{"compound": "rock-salt zinc oxide", "system": "Se atom occupying an O lattice site (Se_O), substituted fraction x = 1/27", "method": "r2SCAN", "substitution energy [eV]": 4.43}
{"compound": "skippenite (Bi2Se2Te)", "system": "Ge atom occupying a Se lattice site (Ge_Se), substituted fraction x = 1/14", "method": "r2SCAN+rVV10", "substitution energy [eV]": 2.26}
{"compound": "TiTa2WN4", "space_group": "P3m1", "system": "Nb substituting for Ta (site 1 of 2), 1 in 8", "method": "rMS-RPBEl", "remark": "doubtful: it includes the strain energy of another functional's geometry", "substitution energy [eV]": -0.14}
{"compound": "tetradymite-type Bi2Te2Se", "space_group": "R-3m, #166", "system": "Si atom occupying a Se lattice site (Si_Se), substituted fraction x = 1/7", "method": "optB88-vdW", "remark": "doubtful: it includes the strain energy of another functional's geometry", "substitution energy [eV]": 2.93}
{"compound": "rhombohedral Cd2 S7 Zn5", "space_group": "R3m, #160", "system": "P atom occupying a S lattice site (P_S) (site 5 of 7), substituted fraction x = 1/21", "method": "r2SCAN+D4", "substitution energy [eV]": 2.80}
{"compound": "orthorhombic In1 Pd2 Sr5", "space_group": "Fmmm, #69", "system": "La atom occupying a Sr lattice site (La_Sr) (3-fold site), substituted fraction x = 1/20", "method": "r2SCAN+SOC", "remark": "doubtful: it includes the strain energy of another functional's geometry", "substitution energy [eV]": -0.08}
{"compound": "chalcopyrite cadmium germanium phosphide", "space_group": "I-42d, #122", "system": "Ta atom occupying a Ge lattice site (Ta_Ge), substituted fraction x = 1/8", "method": "r2SCAN+D3(BJ)-ATM", "remark": "doubtful: it includes the strain energy of another functional's geometry", "substitution energy [eV]": 0.33}
{"compound": "hexagonal Ir3 Mo1", "space_group": "P63/mmc, #194", "system": "Si atom occupying an Ir lattice site (Si_Ir), substituted fraction x = 1/18", "method": "SCAN+rVV10", "remark": "doubtful: it includes the strain energy of another functional's geometry", "substitution energy [eV]": 0.55}